Simulation summary

HfTiNb2C4 (space group P2/m)
functional: r2SCAN
resistivity times mean free path along worst axis: 11.3 ×10⁻¹⁶ Ω m²

monoclinic U-Cr-Ga compound UCrGa<sub>2</sub> (space group P2<sub>1</sub>/m, no. 11)
functional: r2SCAN
resistivity times mean free path along worst axis: 128 ×10⁻¹⁶ Ω m²

tetragonal manganese cobalt gallium carbide (MnCo<sub>2</sub>GaC) (space group P4/mmm, no. 123)
functional: r2SCAN
resistivity times mean free path along worst axis: 39.3 ×10⁻¹⁶ Ω m²

orthorhombic La-Pd-Ag compound LaPd<sub>2</sub>Ag (space group Pmmn, no. 59)
functional: r2SCAN
resistivity times mean free path along worst axis: 30.3 ×10⁻¹⁶ Ω m²

BaPd2SnSe4 (space group I-42m)
functional: r2SCAN+rVV10
resistivity times mean free path along worst axis: 120 ×10⁻¹⁶ Ω m²

tetragonal Sr-Pd-Au compound SrPd<sub>4</sub>Au<sub>8</sub> (space group I4/mmm, no. 139)
functional: r2SCAN
resistivity times mean free path along worst axis: 18.7 ×10⁻¹⁶ Ω m²

tetragonal Sr-Ag-Ga-Sn compound SrAg<sub>2</sub>GaSn (space group I4mm, no. 107)
functional: r2SCAN
resistivity times mean free path along worst axis: 16.4 ×10⁻¹⁶ Ω m²

orthorhombic nickel indium silicide (Ni<sub>4</sub>InSi) (space group Pmc2<sub>1</sub>, no. 26)
functional: r2SCAN
resistivity times mean free path along worst axis: 34.1 ×10⁻¹⁶ Ω m²

monoclinic IrLa<sub>4</sub>PS<sub>2</sub> (space group P2/m, no. 10)
functional: r2SCAN+rVV10
resistivity times mean free path along worst axis: 33.6 ×10⁻¹⁶ Ω m²

rhombohedral rubidium cadmium zinc fluoride (Rb<sub>2</sub>Cd<sub>3</sub>ZnF<sub>12</sub>) (space group R-3m, no. 166)
functional: r2SCAN
resistivity times mean free path along worst axis: 69.3 ×10⁻¹⁶ Ω m²
spin polarisation of current: -100 %

tetragonal calcium gold zinc silicide (Ca<sub>2</sub>AuZn<sub>4</sub>Si<sub>3</sub>) (space group P-4m2, no. 115)
functional: r2SCAN
resistivity times mean free path along worst axis: 52.9 ×10⁻¹⁶ Ω m²

trigonal gold antimonide (Au<sub>3</sub>Sb<sub>2</sub>) (space group P-3m1, no. 164)
functional: r2SCAN
resistivity times mean free path along worst axis: 12.1 ×10⁻¹⁶ Ω m²

tetragonal Co-Ir compound CoIr<sub>3</sub> (space group I4/mmm, no. 139)
functional: r2SCAN
resistivity times mean free path along worst axis: 8.38 ×10⁻¹⁶ Ω m²
spin polarisation of current: -15 %

tetragonal Ta-Ru-Ga compound TaRu<sub>3</sub>Ga<sub>2</sub> (space group P4/mmm, no. 123)
functional: r2SCAN
resistivity times mean free path along worst axis: 16.8 ×10⁻¹⁶ Ω m²

trigonal Pt-Ag-Au compound Pt<sub>3</sub>AgAu<sub>2</sub> (space group P-3m1, no. 164)
functional: r2SCAN
resistivity times mean free path along worst axis: 16.1 ×10⁻¹⁶ Ω m²

monoclinic Zr<sub>6</sub>C<sub>2</sub>ON<sub>3</sub> (space group C2/m, no. 12)
functional: r2SCAN
resistivity times mean free path along worst axis: 23.4 ×10⁻¹⁶ Ω m²